When the (Al_Zn + N_Se) complex in zincblende zinc monoselenide (F-43m) (charge 0, atom: Al with 1 N at 1.85 Å and 3 Se at 2.48 Å, part of the defect) is calculated with HSE06 ΔSCF on r²SCAN geometries (remark: such values missed their lab check, which had only other elements), the core-level Al 2p binding-energy shift (relative to Al on Zn's site at charge +1) is -0.63 eV.
When the (Al_Zn + V_S) complex in zincblende zinc monosulfide (F-43m) (charge -1, atom: Al with 3 S at 2.32 to 2.43 Å and 1 Zn at 2.49 Å, part of the defect) is calculated with PBEsol ΔSCF on r²SCAN geometries (remark: such values missed their lab check, which had only other elements), the core-level Al 2p binding-energy shift (relative to Al on Zn's site at charge +1) is -1.61 eV.
We ran r²SCAN ΔSCF on HSE06 geometries on an Al atom (bonded to 1 H at 1.73 Å and 4 N at 1.93 to 1.99 Å; bonded to the added H; 4.2 Å into the Al0.25Ga0.75N from the interface at the N face (000-1) of Al0.25Ga0.75N) at interstitial H (charge -1; 4.8 Å into the Al0.25Ga0.75N from the interface at the N face (000-1) of Al0.25Ga0.75N) in a stack of Al₀.₂₅Ga₀.₇₅N(0001)–Al₂O₃ interface structure (remark: atoms' shifts narrowly missed their lab check; one small model of the interface; the glass has partly ordered; the frozen core made Al's shifts 12% off in test molecules) and found that its core-level Al 2p binding-energy shift (relative to the mean line inside the Al0.25Ga0.75N without the defect) is -0.61 eV.
When C on N's site next to Ge on Al's site in wurtzite AlN (P63mc) (charge -2, atom: Al with 3 N at 1.91 to 1.92 Å and 1 C at 1.92 Å, 1.9 Å from the defect) is calculated with r²SCAN ΔSCF (remark: such values missed their lab check, which had only other elements), the core-level Al 2p binding-energy shift (relative to the perfect crystal) is -1.40 eV, the initial-state part of the Al 2p shift (relative to the perfect crystal) is -1.24 eV and the final-state (screening) part of the Al 2p shift (relative to the perfect crystal) is -0.16 eV.
We ran HSE06 ΔSCF on an Al atom (bonded to 1 F at 1.70 Å and 4 O at 1.82 to 2.03 Å; bonded to the added F; 2.3 Å into the amorphous Al2O3 from the interface) at an As dangling bond (backed by one As, one Ga and one In) with added F (charge -2; at the interface) in a stack of Al₂O₃/As-terminated In₀.₅Ga₀.₅As(001) (remark: atoms' shifts narrowly missed their lab check; one small model of the interface; the alloy is an ordered stand-in; the passivant doesn't stay bonded at the defect; the defect has rebonded away from its first site; the frozen core made Al's shifts 12% off in test molecules) and found that its core-level Al 2p binding-energy shift (relative to the same atom without the defect) is -1.21 eV.
When an Al atom (bonded to 5 O at 1.82 to 2.05 Å; 3.1 Å into the amorphous Al2O3 from the electrode's outer plane) in a stack of amorphous Al2O3 between TaN(001) electrodes is calculated with LAK ΔSCF on r²SCAN geometries (remark: atoms' shifts narrowly missed their lab check; one small model of the interface; the stack has a lower, rebuilt form; the shift's zero is unsure by a few tenths of an eV; the frozen core made Al's shifts 12% off in test molecules), the core-level Al 2p binding-energy shift (relative to the mean line 3 to 5.5 Å from the metal in the amorphous Al2O3) is 0.39 eV.
When an Al atom (bonded to 4 O at 1.76 to 1.83 Å; 2.7 Å from the defect's centre; 1.7 Å into the amorphous Al2O3 from the interface) at an O vacancy with added N (charge +4; spin moment 1 μB; 0.4 Å into the amorphous Al2O3 from the interface) in a stack of amorphous Al2O3 on amorphous InGaZnO4 is calculated with PBEsol ΔSCF on HSE06 geometries (remark: atoms' shifts narrowly missed their lab check; one small model of the interface; the mean of any spin-split line; includes a wider rearrangement of the stack; an unsure alignment; atoms move off their sites; the passivant doesn't stay bonded at the defect; the frozen core made Al's shifts 12% off in test molecules), the core-level Al 2p binding-energy shift (relative to the mean line inside the amorphous Al2O3 without the defect) is 1.67 eV.
When the (Al_Hf + Ga_Hf) complex in ordered Hf₀.₅Zr₀.₅O₂ (Pc) (polar orthorhombic phase, Hf and Zr in alternate (001) planes, charge -2, atom: Al with 6 O at 1.86 to 2.16 Å, part of the defect) is calculated with PBEsol ΔSCF on r²SCAN geometries (remark: such values missed their lab check, which had only other elements), the core-level Al 2p binding-energy shift (relative to Al on Hf's site at charge -1) is -0.49 eV.
When an Al atom (bonded to 5 O at 1.82 to 2.11 Å and 1 N at 2.00 Å; bonded to the added O; 2.0 Å into the amorphous Al2O3 from the electrode's outer plane) at interstitial O (1.9 Å into the amorphous Al2O3 from the electrode's outer plane) in a stack of amorphous Al2O3 between TiN(001) electrodes is calculated with LAK ΔSCF on r²SCAN geometries (remark: atoms' shifts narrowly missed their lab check; one small model of the interface; the stack has a lower, rebuilt form; includes a wider rearrangement of the stack; the frozen core made Al's shifts 12% off in test molecules), the core-level Al 2p binding-energy shift (relative to the same atom without the defect) is -0.53 eV.
We ran HSE06 ΔSCF on an Al atom (bonded to 5 O at 1.82 to 2.02 Å; 2.9 Å from the defect's centre; 2.3 Å into the amorphous Al2O3 from the interface) at interstitial O (charge 0; 4.1 Å into the amorphous Al2O3 from the interface) in a stack of (100)-oriented orthorhombic Hf₀.₅Zr₀.₅O₂ on amorphous Al₂O₃ (remark: atoms' shifts narrowly missed their lab check; one small model of the interface; the alloy is an ordered stand-in; a lower structure may be missing; the frozen core made Al's shifts 12% off in test molecules) and found that its core-level Al 2p binding-energy shift (relative to the same atom without the defect) is -0.06 eV.
When the (Sr_La + Hᵢ) complex in rhombohedral lanthanum aluminium oxide (R-3c) (charge 0, atom: Al with 6 O at 1.81 to 2.06 Å, 2.0 Å from the defect) is calculated with HSE06 ΔSCF on r²SCAN geometries (remark: such values missed their lab check, which had only other elements), the core-level Al 2p binding-energy shift (relative to the perfect crystal) is 0.24 eV.
When Al on Hf's site next to La on Hf's site in monoclinic HfO2 (P21/c) (charge -2, atom: Al with 6 O at 1.83 to 2.15 Å, part of the defect) is calculated with PBEsol ΔSCF on r²SCAN geometries (remark: such values missed their lab check, which had only other elements), the core-level Al 2p binding-energy shift (relative to Al on Hf's site at charge -1) is -0.45 eV.
We ran r²SCAN ΔSCF on the (Al_Ge + Si_Ge) complex in alpha-quartz germanium(IV) oxide (charge -1, atom: Al with 4 O at 1.74 to 1.75 Å, part of the defect) (remark: such values missed their lab check, which had only other elements) and found that its core-level Al 2p binding-energy shift (relative to Al on Ge's site at charge -1) is 0.03 eV, its initial-state part of the Al 2p shift (relative to Al on Ge's site at charge -1) is -0.02 eV and its final-state (screening) part of the Al 2p shift (relative to Al on Ge's site at charge -1) is 0.05 eV.
When an Al atom (bonded to 3 O at 1.78 to 1.89 Å and 1 Hf at 3.10 Å; 1.4 Å from the defect's centre; at the interface) at an O vacancy (charge 0; 0.1 Å into the amorphous Al2O3 from the interface) in a stack of amorphous HfO2 on amorphous Al2O3 is calculated with PBEsol ΔSCF on HSE06 geometries (remark: atoms' shifts narrowly missed their lab check; one small model of the interface; a lower structure may be missing; the frozen core made Al's shifts 12% off in test molecules), the core-level Al 2p binding-energy shift (relative to the same atom without the defect) is -0.83 eV, the initial-state part of the Al 2p shift (relative to the same atom without the defect) is -0.20 eV and the final-state (screening) part of the Al 2p shift (relative to the same atom without the defect) is -0.63 eV.
We ran r²SCAN ΔSCF on HSE06 geometries on an Al atom (bonded to 4 O at 1.78 to 1.86 Å; 1.7 Å from the defect's centre; 3.0 Å into the amorphous Al2O3 from the interface) at an O vacancy (charge +2; 1.9 Å into the amorphous Al2O3 from the interface) in a stack of amorphous Al2O3 on β-Ga2O3(-201) (remark: atoms' shifts narrowly missed their lab check; one small model of the interface; the glass has partly ordered; the frozen core made Al's shifts 12% off in test molecules) and found that its core-level Al 2p binding-energy shift (relative to the mean line inside the amorphous Al2O3 without the defect) is 1.11 eV.
When the (C_O + Ca_Al) complex in alpha-aluminum(III) oxide (charge +1, atom: Al with 3 O at 1.72 to 1.75 Å and 1 C at 1.93 Å, 1.9 Å from the defect) is calculated with r²SCAN ΔSCF (remark: such values missed their lab check, which had only other elements), the core-level Al 2p binding-energy shift (relative to the perfect crystal) is -0.41 eV, the initial-state part of the Al 2p shift (relative to the perfect crystal) is -0.29 eV and the final-state (screening) part of the Al 2p shift (relative to the perfect crystal) is -0.12 eV.
We ran HSE06 ΔSCF on an Al atom (bonded to 4 O at 1.75 to 1.84 Å; 3.0 Å from the defect's centre; 5.4 Å into the amorphous Al2O3 from the interface) at an O vacancy (charge +2; 5.2 Å into the amorphous Al2O3 from the interface) in a stack of a-Al₂O₃/a-SiO₂ stack (remark: atoms' shifts narrowly missed their lab check; one small model of the interface; includes a wider rearrangement of the stack; the frozen core made Al's shifts 12% off in test molecules) and found that its core-level Al 2p binding-energy shift (relative to the mean line inside the amorphous Al2O3 without the defect) is 0.89 eV.
We ran r²SCAN ΔSCF on the (V_Al + V_As) complex in zincblende aluminium arsenide (charge 0, atom: Al with 3 As at 2.39 to 2.41 Å, 3.0 Å from the defect) (remark: such values missed their lab check, which had only other elements; one k-point can split like atoms by about 0.3 eV; less sure, as charge may have moved towards the hole) and found that its core-level Al 2p binding-energy shift (relative to the perfect crystal) is 0.66 eV and its final-state (screening) part of the Al 2p shift (relative to the perfect crystal) is -0.10 eV.
When the (Al_C + S_C) complex in cubic diamond (carbon) (charge +1, atom: Al with 6 C at 1.73 to 2.16 Å and 1 S at 2.06 Å, part of the defect) is calculated with r²SCAN ΔSCF (remark: such values missed their lab check, which had only other elements; one k-point can split like atoms by about 0.3 eV), the core-level Al 2p binding-energy shift (relative to Al on C's site at charge -1) is 3.32 eV, the initial-state part of the Al 2p shift (relative to Al on C's site at charge -1) is 3.30 eV and the final-state (screening) part of the Al 2p shift (relative to Al on C's site at charge -1) is 0.02 eV.
We ran r²SCAN ΔSCF on an Al atom (bonded to 1 H at 1.78 Å, 1 O at 1.97 Å and 4 Ti at 2.74 to 2.88 Å; bonded to the added H; in the electrode's outer plane) at interstitial H (0.9 Å outside the electrode's outer plane) in a stack of amorphous HfO₂ sandwiched between Ti₃AlC(001) electrodes (remark: atoms' shifts narrowly missed their lab check; one small model of the interface; the stack's own moments are left out; the frozen core made Al's shifts 12% off in test molecules) and found that its core-level Al 2p binding-energy shift (relative to the mean line inside the electrode without the defect) is 0.67 eV.